| Crystal | Space group | Theory | Result |
|---|---|---|---|
| Ta2K3AsSe11 | Cc, monoclinic | revTPSS | lattice parameter along the a axis 14.988 Å; b 13.230 Å; c-axis length 9.966 Å; crystallographic angle β 99.11 degrees |
| TbPO4 | I41/amd | PBE | c33 348 GPa; c44 67.1 GPa; c66 16.9 GPa |